[r2SCAN meta-GGA] silicon (Si), N substitutional (N_Si): distance from the N atom to its nearest neighbour, Si (charge 0) = 1.87 Å, displacement of the N atom from the lattice site (charge 0) = 0.46 Å, distance from the N atom to its nearest neighbour, Si (charge -1) = 1.85 Å, displacement of the N atom from the lattice site (charge -1) = 0.56 Å
[r2SCAN meta-GGA] GeSi3 (P-4m2), interstitial N, an ordered alloy: distance from the N atom to its nearest neighbour, Si (charge +1) = 1.72 Å, distance from the N atom to its nearest neighbour, Si (charge 0) = 1.74 Å, distance from the N atom to its nearest neighbour, Si (charge -1) = 1.64 Å